SevenNet-l3i5 (machine-learned potential) predicts that ScGa₂AlO₆ (space group R3) (R3 site ordering, fraction of unlike pairs = 50%) has an energy of formation of -2.5 eV/atom.